Task: estimate the SG4 result for Ta4P4TeSe3 in C2.
Answer: formation enthalpy -0.70 eV/atom

Task: estimate the r²SCAN result for HfZr3Hg2 in P4mm.
Answer: formation enthalpy -0.20 eV/atom

Q: What does GGA-PBEsol give for Ga5P4Sb in R3m?
A: The formation enthalpy is -0.30 eV/atom.

Q: What does BEEF-vdW give for Ti2CAs in P63/mmc?
A: The formation enthalpy is -0.89 eV/atom.

Task: estimate the GGA-PBEsol result for Al2BiPTe4 in P2/m.
Answer: formation enthalpy -0.01 eV/atom

Task: estimate the HSE06 result for InPbTe in R-3m (remark: doubtful: it includes the strain energy of another functional's geometry).
Answer: formation enthalpy -0.16 eV/atom

Q: What does MACE-MPA-0 (machine-learned potential) give for W4Rh in I4/mmm?
A: The formation enthalpy is 0.14 eV/atom.

Q: What does LAK give for Mg2SeTe in P4/mmm?
A: The formation enthalpy is -0.98 eV/atom.

Task: estimate the r²SCAN result for V2MoN3 in R32.
Answer: formation enthalpy -1.08 eV/atom

Q: What does MACE-MPA-0 (machine-learned potential) give for Be2CdZnSe4 in P3m1?
A: The formation enthalpy is -0.65 eV/atom.

Q: What does HSE06 give for Ba2HgP2 in I4/mmm?
A: The formation enthalpy is -0.94 eV/atom.

Q: What does r2SCAN+D4 give for Cu4In in I4/m?
A: The formation enthalpy is 0.02 eV/atom.

Q: What does MS2 give for BaSrHf2O6 in Imm2 (remark: doubtful: it includes the strain energy of another functional's geometry)?
A: The formation enthalpy is -3.56 eV/atom.

Task: estimate the GGA-PBEsol result for Mg2Si2PSb2As in C2.
Answer: formation enthalpy -0.15 eV/atom

Task: estimate the GGA-PBEsol result for Sr3BaO4 in Pm-3m.
Answer: formation enthalpy -2.72 eV/atom

Q: What does PET-MAD-S 1.6 (machine-learned potential) give for TaNb5Cd3Ag in Amm2?
A: The formation enthalpy is 0.10 eV/atom.

Q: What does HSE06 give for Ga3AlAsSb2P in Pm?
A: The formation enthalpy is -0.37 eV/atom.

Task: estimate the r2SCAN+SOC result for CaRuN in P4_2/mmc.
Answer: formation enthalpy -0.53 eV/atom

Task: estimate the HSE06 result for AlZrIn6 in P4/mmm (remark: doubtful: it includes the strain energy of another functional's geometry).
Answer: formation enthalpy -0.05 eV/atom

When BaMoO4 (I41/a) is measured, the formation enthalpy is -373.8 kcal/mol (298 K).
Q: What does MS-PBEl give for scheelite-type BaMoO4 in I41/a?
A: The formation enthalpy is -2.54 eV/atom.

Q: What does PET-OMat-S (machine-learned potential) give for MgCd2SSe2 in P3m1?
A: The formation enthalpy is -0.74 eV/atom.

Measurements on Y6WO12 (R-3) find a formation enthalpy of -6694 kJ/mol, or -3.6515 eV/atom.
Q: What does BEEF-vdW give for Y6WO12 in R-3?
A: The formation enthalpy is -3.43 eV/atom.

Q: What does AM05 give for Be2Cd2STe3 in Pmm2 (remark: doubtful: it includes the strain energy of another functional's geometry)?
A: The formation enthalpy is -0.36 eV/atom.

Task: estimate the r2SCAN+D4 result for H2InBr5 in P1.
Answer: formation enthalpy -0.75 eV/atom

Task: estimate the rVV10 result for Re2Se3Te in P-6m2.
Answer: formation enthalpy 0.07 eV/atom

Task: estimate the TM result for NaClF2 in P6_3/mmc.
Answer: formation enthalpy -1.68 eV/atom

Task: estimate the HSE06+D3(BJ) result for ZrTaSnTe6 in P3m1.
Answer: formation enthalpy -0.49 eV/atom

Q: What does GGA-PBEsol give for Cd5MgSe3Te3 in P3m1?
A: The formation enthalpy is -0.54 eV/atom.

Task: estimate the PBEsol+SOC result for TaW2NbP4 in P-6m2 (remark: doubtful: it includes the strain energy of another functional's geometry).
Answer: formation enthalpy -0.76 eV/atom

Q: What does r2SCAN+D3(BJ)-ATM give for Rb3Li2I5 in Immm?
A: The formation enthalpy is -1.77 eV/atom.

Q: What does r²SCAN give for Mg2ZnBi2 in P3m1?
A: The formation enthalpy is -0.16 eV/atom.

Q: What does SevenNet-0 (machine-learned potential) give for Li2Ca2Br5Cl in P1?
A: The formation enthalpy is -1.99 eV/atom.